Simulation summary

According to r²SCAN, wurtzite Zn0.67Mg0.33O doped with Sc (4.17% of cation sites), charge-compensated by cation vacancies (2.08% of cation sites) (zero pressure, one Zn29Mg16Sc2O48 SQS, single-domain state) (remark: the same calculation in r2SCAN+rVV10 missed its lab check; functionals disagree widely) has a piezoelectric tensor component d33 of 24.7 pm/V and an effective piezoelectric coefficient d33,f of a clamped film along c of 12.57 pm/V.

At the r²SCAN level, wz-AlN with Sc on 50% of all cation sites, ordered into alternate cation layers along c (fully relaxed Al24Sc24N48 supercell, single-domain) (remark: functionals disagree widely) shows a piezoelectric tensor component d33 of 18.1 pm/V and an effective piezoelectric coefficient d33,f of a clamped film along c of 8.89 pm/V.

At the HSE06 level, a freestanding β-phase ZrNCl monolayer with one Cl atom replaced by O (remark: not checked against measurements) shows a formation energy when neutral (from O2 gas and Cl2 gas) of 1.27 eV.

At the harmonic transition-state theory on r²SCAN+rVV10//rev-vdW-DF2 level, the reaction cyclo[C(CH2CH3)(SiI3)CHCHCHCH]* → (EtCp)* + SiI3* on Si-terminated CoSi2(111) (remark: the same calculation in rev-vdW-DF2 missed its lab check on barriers) shows a lg(k_fwd/s⁻¹) at 200 °C of 4.3, a lg(k_fwd/s⁻¹) at 300 °C of 5.7, a lg(k_fwd/s⁻¹) at 400 °C of 6.7, a base-10 logarithm of the per-site reverse rate constant in s⁻¹ at 300 °C and unit coverages of -9.9 and a log10 of the fraction of gas-phase collisions with the surface that lead to reaction at 300 °C of -6.0.

At the scalar-relativistic r²SCAN level, the isolated neutral Al–Re diatomic system (for the lowest-energy unrestricted determinant found) shows a mean-square total spin ⟨S²⟩ at a distance of 1.2 Å of 2.01, a mean-square total spin ⟨S²⟩ at a distance of 1.3 Å of 2.02, a mean-square total spin ⟨S²⟩ at a distance of 1.4 Å of 6.03, a mean-square total spin ⟨S²⟩ at a distance of 1.5 Å of 6.04, a mean-square total spin ⟨S²⟩ at a distance of 1.6 Å of 6.04 and a mean-square total spin ⟨S²⟩ at a distance of 1.8 Å of 6.07.

According to rev-vdW-DF2, the reaction Mo((CH3)3CN)2(N(CH3)2)* → Mo((CH3)3CN)(N(CH3)2)* + (CH3)3CN* on Mo(110) (remark: this method puts whole depositions too far uphill) has an energy change of the surface reaction, each species adsorbed on its own of -1.03 eV.

According to optB88-vdW//rev-vdW-DF2, the CHCHCCHO + O → CHCHCCO + OH reaction with all species adsorbed on Ir(111) (remark: the same calculation in rev-vdW-DF2 missed its lab check) has an activation energy Ea (reference: reactants adsorbed separately) of 1.97 eV.

According to transition-state theory on r²SCAN+rVV10, bis(ethylcyclopentadienyl)ruthenium adsorbed on a full inhibitor layer of ethanol (bound by EtOH + OH* → C2H5O* + H2O; 5.4 per nm²), less one molecule per cell, on amorphous Al2O3 with 7.2 OH per 100 Å² of surface (slab cell with a surface area of 1.11 nm²) (remark: not checked against measurements; one patch of a glass that a learned potential made; the slab has a lower form; with estimated vibrations) has an Arrhenius parameter Ea of molecular desorption at 250 °C of 0.75 eV, a log10 of the prefactor of molecular desorption in s⁻¹ at 250 °C of 18.2, a log10 k_des (k_des in s⁻¹) for desorption of the intact molecule at 150 °C of 9.3, a log10 k_des (k_des in s⁻¹) for desorption of the intact molecule at 250 °C of 11.0 and a log10 k_des (k_des in s⁻¹) for desorption of the intact molecule at 350 °C of 12.2.

At the r²SCAN level, W at the Mo(110)/TaN(0001) coincidence interface with N-terminated WC-type TaN (most compressed Mo site substituted (one solute per 1.05 nm²), 15:14 commensurate cells, misorientation 0.4°, TaN strains 1.4% and -0.7%) (remark: not checked against measurements; an idealized interface, with no sites tried inside the TaN) shows a ΔE_seg (bulk Mo substitutional reference, negative = exothermic segregation) of 0.17 eV.

At the transition-state theory on r²SCAN+rVV10 with rev-vdW-DF2's prefactor level, a single Co adatom on bare TiN(111), ending in Ti (remark: this method missed its lab check on barriers; functionals disagree on its spin; the slab's magnetism may be an artefact; only a scale, as the barrier is under 3 kT) shows a site-to-site jump frequency per path along the easiest direction at 250 °C of 1.5e+11 s⁻¹ and a site-to-site jump frequency per path along the easiest direction at 400 °C of 2.7e+11 s⁻¹.

At the r²SCAN level, Dy-substituted wurtzite GaN (16.7% cation-site substitution) (unstressed, one Ga40Dy8N48 SQS, uniform polarity inversion across the flat-layer hexagonal state) (remark: the same calculation in r2SCAN+rVV10 missed its lab check; real films switch at far lower fields) shows an Ec (intrinsic, max. path slope, forward) of 30.5 MV/cm and an intrinsic switching field from the maximum slope of the energy path, backward of 30.2 MV/cm.

At the ωB97M(2)//PBE0-D3(BJ) level, the gas-phase reaction Sr(NEt2)2 → Sr(NHEt)(NEt2) + C2H4 (remark: not checked against measurements) shows a reaction enthalpy at 298 K of 85.6 kJ/mol.

According to r²SCAN+rVV10, the etch step H(g) → H (on the site's own Si), with the surface's Ge-Si parted (the first reaction of H• near the Si-Si dimer bond of (*Ge)(*Si)(*SiH)SiH; Ge in place of one of the site's Si neighbours) on Si(100)-(2×1) slab fully H-capped at the dimers, one H per dimer atom (A = 1.18 nm² per surface cell) (remark: this method missed its lab check on barriers; another bond may react more easily; no saddle was found; semilocal DFT tends to lower or remove radicals' barriers) has an activation energy from the initial state of 0.00 eV.

At the RPBE//r²SCAN+rVV10 level, the etch step *Hf + *OH + HBr(g) → *Hf-Br + H2O(g) (HBr turning OH into H2O; once the site has reacted with 1 HBr) on uncovered monoclinic HfO2 (001) (A = 1.06 nm² per surface cell) (remark: not checked against measurements; a higher saddle may lie on the way; a lower path may exist; the reference surface relaxed to a lower form; the saddle covers only a later part of the step; the surface is metastable, as it has a lower form) shows an activation energy Ea, referenced to the adsorbed state of 0.21 eV, an ETS relative to the separated reactants of 0.20 eV and an overall activation energy with desorption included, taken as the largest climb from any state to a later one of 0.21 eV.

According to HSE06, wurtzite ZnO doped with Ti (2.08% of cation sites), charge-compensated by cation vacancies (2.08% of cation sites) (zero pressure, one Zn46TiO48 SQS, single-domain state) (remark: the same calculation in r2SCAN+rVV10 missed its lab check) has a piezoelectric tensor component d33 of 10.4 pm/V, a piezoelectric tensor component d31 of -5.1 pm/V, a piezoelectric tensor component d15 of -10.1 pm/V and an effective piezoelectric coefficient d33,f of a clamped film along c of 5.59 pm/V.

According to r²SCAN, an H atom (neighbours Zn at 1.54 Å (which has 3 O), Ga at 1.95 Å (5 O); nearest O at 2.40 and 2.52 Å) at an O vacancy holding one H (charge -1; as H on metal; the missing O was bonded to 2 Ga and 2 Zn; nearest metals Zn at 2.0 Å, Ga at 2.0 Å, Zn at 2.0 Å, Ga at 2.4 Å and Zn at 3.3 Å) in amorphous InGaZnO4 (remark: such values missed their lab check, which had only other elements; a learned potential made the glass; metals trap two of the electrons, and in HSE06 such forms are almost never as stable as charge +1) has a nuclear quadrupole coupling constant C_Q of ²H of 0.095 MHz and a quadrupole asymmetry parameter η of 0.02.

At the HSE06 level, ruthenium on the zirconium site (Ru_Zr) in monoclinic zirconia [P21/c] (lowest-energy configuration for each charge state) (remark: the supercell may bias an open shell's anisotropy; not checked against measurements) shows a Fermi level above EV at which the stable charge state changes between +1 and 0, for a hydrostatic volume change of -1.5% of 1.908 eV, a Fermi level above EV at which the stable charge state changes between +1 and 0, for a hydrostatic volume change of +1.5% of 1.916 eV, a (+1/0) charge transition level above the VBM at -2% biaxial strain in the (001) plane of 2.063 eV, a (+1/0) charge transition level above the VBM at +2% biaxial strain in the (001) plane of 1.834 eV, a thermodynamic transition level ε(+1/0) relative to the valence band maximum, uniaxial stress along [100] giving -1% strain of 1.933 eV and a thermodynamic transition level ε(+1/0) relative to the valence band maximum, uniaxial stress along [100] giving +1% strain of 1.875 eV.

At the scalar-relativistic r²SCAN level, the isolated neutral Al–Ni diatomic system (most stable electronic state found, E = 0 for the dissociated atoms) (remark: not checked against measurements) shows a potential energy of interaction with the atoms 1.1 Å apart of 30.83 eV, a potential energy of interaction with the atoms 1.2 Å apart of 18.53 eV, a potential energy of interaction with the atoms 1.3 Å apart of 10.94 eV, a potential energy of interaction with the atoms 1.4 Å apart of 6.077 eV, a potential energy of interaction with the atoms 1.5 Å apart of 2.905 eV and a potential energy of interaction with the atoms 1.6 Å apart of 0.829 eV.

According to r²SCAN, an In atom (bonded to 4 O and 1 H; to 5 O without the defect; 1.86 Å from the defect) at an O vacancy holding one H (charge +1; as H on metal; the missing O was bonded to 1 In and 3 Zn; nearest metals Zn at 1.9 Å, In at 2.1 Å, Zn at 2.3 Å, Zn at 2.8 Å and Zn at 3.2 Å) in amorphous oxide of In and Zn in the atomic ratio 1:3 (remark: such values missed their lab check, which had only other elements; a learned potential made the glass) has a ¹¹⁵In C_Q of -274 MHz and a quadrupole asymmetry parameter η of 0.24.

At the B2GP-PLYP-D3(BJ)//ωB97X-D3(BJ) level, the gas-phase dissociative ionization e⁻ + TiCpH3 → TiH3⁺ (rearranged) + Cp + 2 e⁻ (remark: not checked against measurements) shows a thermochemical threshold Eth(0 K) of 11.17 eV.

According to rev-vdW-DF2, the reaction O2* → 2 O* on Rh(111) precovered with 6.0 O per nm² (1.01 nm² cell) (remark: this method missed its lab check on clean surfaces' barriers) has an Ea from the adsorbed reactant of 0.42 eV, a reverse activation energy relative to the separately adsorbed products of 2.40 eV and a transition-state energy relative to that on the clean surface, both referenced to the gas phase of 0.69 eV.

At the PBEsol level, Al substituting for Cu at the metastable form of the coincidence interface of Al-terminated θ-CuAl2(001) with Ta-terminated WC-type TaN(0001) (antisite areal density 1/1.08 nm⁻², 3:15 coincidence-site supercell, twisted by 15°, with 0.1% and -3.7% strain on TaN) (remark: the same calculation in r2SCAN missed its lab check; an idealized interface, with no sites tried inside the TaN; the clean interface may be only metastable; the fracture surfaces are metastable; a lower, rearranged form on a fracture surface isn't counted; the conductor would break within itself first) shows an antisite-induced change in W_sep per atom, Rice–Wang thermodynamic model, antisite on the CuAl2 fracture surface (negative if embrittling) of 0.45 eV.

At the r²SCAN+SOC level, Al2Y [Fd-3m] (remark: not checked against measurements) shows a ρ₀λ product (constant mean free path approximation) of 17.5 ×10⁻¹⁶ Ω m².

According to r²SCAN, the perfect screw dislocation in GaSb [F-43m] (Burgers vector 1/2⟨110⟩, line along ⟨110⟩, core structure: shuffle set, in the middle of a six-membered ring, dipole array with cores 21 Å apart) (remark: the same calculation in HSE06 missed its lab check) has an energy of the highest occupied state above the bulk valence band maximum, for a bulk band gap of 0.42 eV of 0.09 eV and a lowest empty electronic level referenced to the bulk Ev (Eg,bulk = 0.42 eV) of 0.28 eV.

According to rev-vdW-DF2//r²SCAN+rVV10, the reaction C2H3O2* + NH3 → AcOH + NH2* at a full inhibitor layer of acetic acid (bound by AcOH → C2H3O2* + ½ H2; 6.7 per nm²) on clean (111) surface of copper (slab cell with a surface area of 1.48 nm²) (remark: r2SCAN+rVV10 missed its lab check on layers' densities and losses; other bonds change too) has an apparent activation energy relative to the separated reactants of 0.39 eV, a ΔE, separated reactants → adsorbed products of 0.39 eV, a reaction energy between isolated reactants and isolated products of 0.78 eV and an E_des of the gaseous product of 0.39 eV.

According to binary-encounter-Bethe (BEB) theory on Hartree-Fock orbitals with an ωB97M-V threshold, gaseous AlH(NH3) (name: amminehydridoaluminium) (remark: not checked against measurements) has a σ_ion (total, electron impact, 8 eV) of 0.739 Å², a σ_ion (total, electron impact, 10 eV) of 1.92 Å², a σ_ion (total, electron impact, 12 eV) of 2.89 Å², a σ_ion (total, electron impact, 15 eV) of 4.20 Å², a σ_ion (total, electron impact, 20 eV) of 5.73 Å² and a σ_ion (total, electron impact, 30 eV) of 7.47 Å².

At the ωB97X-D3(BJ) level, gaseous Mo(tBu)Cl5⁻ (doublet, rearranged, anion of: (tert-butyl)pentachloromolybdenum) (remark: lacks the spin-orbit correction) shows a net Hirshfeld charge on the Mo atom of 0.37 e, a Hirshfeld q_min(Cl) of -0.38 e, a most positive stockholder (Hirshfeld) charge of any Cl atom of 0.06 e, a Mo Hirshfeld spin population of 0.82, a lowest integrated spin density on a single Cl atom (Hirshfeld partitioning) of 0.01 and a maximum Hirshfeld Nα − Nβ on one Cl atom of 0.08.

According to r²SCAN on r²SCAN+rVV10 geometries, the reaction Si-O + H2O → Si-OH + H-O of one molecule with one Si-O bond in amorphous SiOₓ with x = 1.75 (modelled as Si40O70) (at one 1.62 Å bond picked as typical, with the attacked Si bonded to 4 O, and the leaving O to 2 Si at an angle of 125° to the bond) (remark: the same calculation in r2SCAN+rVV10 missed its lab check on reaction energies; the glass is a bond-switching model) has an E(product) − E(empty glass) − E(free molecule) of 0.77 eV.

According to PBE0-D3(BJ)/SMD//B3LYP-D4, the aqueous reaction H2O + SiH2Br(SiH3) → HBr + SiH2(OH)(SiH3) (undissociated molecules at 1 mol/L in pure water, no explicit solvent) (remark: checked against only a few measurements) has a ΔG at 25 °C of 19.7 kJ/mol.

According to r²SCAN ΔSCF on r²SCAN+rVV10 geometries, a C atom (in C3H9Si; bonded to 3 H and Si; one of 3 alike) of the adsorbed product of the step S-H* + SiMe3(NMe2) → S-SiMe3* + HNMe2 on zinc-blende ZnS(110), with one H2S for each top Zn, a third of them split into SH and H (adsorbed at an areal density of 0.82/nm²) (remark: its lab check passed, but had no case like this; the surface is metastable, as it has a lower form; the product may have lower forms) has a C 1s core-level binding energy (CLBE, from the surface's pre-adsorption vacuum level, aligned to one measured peak) of 289.17 eV.

According to r²SCAN-D4//PBE0-D3(BJ), the gas-phase reaction As(CF3)3 → As(CF3)2 + CF3 has a BDE at 298 K of 238.7 kJ/mol.

At the r²SCAN+rVV10 level, copper ad-atom on a single freestanding sheet of 2H-phase WS2 (remark: not checked against measurements) shows a binding energy of the free neutral atom to the sheet (positive if bound) of 1.46 eV.